First-principles data

Compound, Symmetry, System, Method, Remark, Result
β-Si3N4, -, "Ta on the Si site (Ta_Si), spin-polarized, total moment 1 μB at charge state 0 and 0 μB at charge state -1", DD-r2SCAN, the spin is unsure, configuration-coordinate difference ΔQ between the q = 0 and q = -1 equilibrium geometries 2.48 amu^½ Å; largest atomic displacement between the 0 and -1 charge states 0.16 Å
α-quartz SiO2, -, "P on the Si site (P_Si), N↑ − N↓ equivalent to 1 μB at q = 0 and 0 μB at q = -1, higher-lying local minimum at q = -1", HISS, one charge is never the lowest (negative U), configuration-coordinate difference ΔQ between the q = 0 and q = -1 equilibrium geometries 2.65 amu^½ Å; largest atomic displacement between the 0 and -1 charge states 0.25 Å
monoclinic HfO2, -, "C at an interstitial site (C_i), N↑ − N↓ equivalent to 0 μB at q = +4 and 1 μB at q = +3, higher-lying local minimum at q = +3", r2SCAN, one charge is never the lowest (negative U), configuration-coordinate difference ΔQ between the q = +4 and q = +3 equilibrium geometries 3.06 amu^½ Å; largest atomic displacement between the +4 and +3 charge states 0.16 Å
Si, -, "Mn at an interstitial site (Mn_i), spin-polarized, total moment 5 μB at charge state +2 and 4 μB at charge state +1", r2SCAN, -, configuration-coordinate difference ΔQ between the q = +2 and q = +1 equilibrium geometries 0.93 amu^½ Å; largest atomic displacement between the +2 and +1 charge states 0.07 Å
4H-SiC, P6_3mc, "N on the C site next to H at an interstitial site (N_C–H_i), at the k site of C, total magnetic moment 0 μ_B for q = +2 and 1 μ_B for q = +1", r2SCAN, it has rearranged away from the named sites; one charge is never the lowest (negative U); the pair isn't bound at some charges, configuration-coordinate difference ΔQ between the q = +2 and q = +1 equilibrium geometries 1.77 amu^½ Å; largest atomic displacement between the +2 and +1 charge states 1.26 Å